Computed values

PET-MAD-S 1.6 (machine-learned potential) gives tetragonal HfIr2Zn (space group P4/mmm) a C44 of 97.88 GPa, a VRH Poisson's ratio of 0.332, a longitudinal sound speed in the polycrystalline material of 4.392 km s⁻¹, a polycrystalline shear wave velocity of 2.205 km s⁻¹ and a Debye temperature derived from elastic moduli of 296.8 K.

PBEsol gives trigonal BeCd2Se3 (space group P3m1) a lowest zone-center optical phonon frequency (negative if imaginary) of 23.15 1/cm.

PET-OMat-S (machine-learned potential) gives tetragonal Pd3RhZn4 (space group P4/mmm) a C44 of 83.09 GPa, a VRH Poisson's ratio of 0.345, a longitudinal sound speed in the polycrystalline material of 4.624 km s⁻¹, a polycrystalline shear wave velocity of 2.247 km s⁻¹ and a Debye temperature derived from elastic moduli of 310.2 K.

PBEsol predicts that tetragonal CoCu8 (space group I4/mmm) has a density of electronic states g(E) within roughly 0.2 eV on either side of the Fermi level of 0.713 states/eV per atom, a spin polarization near the Fermi level of -56.62 %, a Voigt–Reuss–Hill shear modulus of 63.16 GPa, a VRH-averaged elastic modulus E of 168.9 GPa, a C11 of 282.2 GPa and a C12 of 84.37 GPa.